DFT results

Task: estimate the r²SCAN-D4/SMD//B3LYP-D4 result for the aqueous-phase attack of the HF2⁻ ion that cleaves the Si–N bond of Si(NH2)F2-NHSiH3 (a cluster representing silicon nitride) (1 M etchant, 3 more waters treated explicitly, associative channel) (remark: this method missed its lab check; the change with temperature is unreliable; ωB97M-V's Si-N barriers are far below those from measured etch rates).
Answer: log10 of the Eyring rate per bond in s⁻¹ (80 °C, 1 mol/L of etchant) 7.4

Task: estimate the B3LYP-D4/C-PCM with 12 explicit outer waters result for [Ru(NH3)(H2O)5]³⁺(aq) (six-coordinate octahedral, total spin 1/2).
Answer: mean bond length from Ru to ammonia 2.086 Å, mean bond length from Ru to water 2.061 Å, number of hydrogen bonds donated to the outer waters 11 and number of hydrogen bonds accepted from the outer waters 1